DFT results

Compound  Symmetry  System  Method  Remark  Result
Ni1 Si2  Fm3̄m  Al dissolved, element-rich limits at μ_i = μ_i(pure element) or where a vacancy formation energy reaches zero, other compounds neglected  PBEsol on r2SCAN geometries  the same calculation in r2SCAN missed its lab check; this route is in doubt  Q (V_Si mechanism, equilibrium, Ni-rich, from the most stable site) 1.38 eV; equilibrium E_a for Si-vacancy-assisted diffusion from the ground-state site, Si-rich 2.06 eV
Ru1 Si1  Pm3̄m  Re dissolved, element-rich limits at μ_i = μ_i(pure element) or where a vacancy formation energy reaches zero, other compounds neglected  r2SCAN  this method missed its lab check; may not be converged with the cell's size; this route is in doubt  Q (V_Si mechanism, equilibrium, Ru-rich, from the most stable site) 5.67 eV; equilibrium E_a for Si-vacancy-assisted diffusion from the ground-state site, Si-rich 6.48 eV
NbSi2  P6222  dissolved Ir, rich limits set by the pure elements or spontaneous vacancies, ignoring other compounds  r2SCAN  this method missed its lab check  Q (V_Si mechanism, equilibrium, Nb-rich, from the most stable site) 2.02 eV; equilibrium E_a for Si-vacancy-assisted diffusion from the ground-state site, Si-rich 4.49 eV
ZrSi2  Cmcm  dissolved Mg, rich limits set by the pure elements or spontaneous vacancies, ignoring other compounds  RPBE on r2SCAN geometries  the same calculation in r2SCAN missed its lab check  Q (V_Si mechanism, equilibrium, Zr-rich, from the most stable site) 1.16 eV; equilibrium E_a for Si-vacancy-assisted diffusion from the ground-state site, Si-rich 1.99 eV